DFT results

Formula  Space group  Method  Result
tetragonal Al$_5$CuRh$_4$  #123  LAK  density of electronic states g(E) within roughly 0.2 eV on either side of the Fermi level 0.223 states/eV per atom
CrTi3C2N2  P3m1  r²SCAN  density of electronic states g(E) within roughly 0.2 eV on either side of the Fermi level 0.602 states/eV per atom; Hill shear modulus 132.0 GPa; Young's modulus E in the Hill approximation 340.4 GPa; C11 452.8 GPa; C12 114.0 GPa; C13 182.2 GPa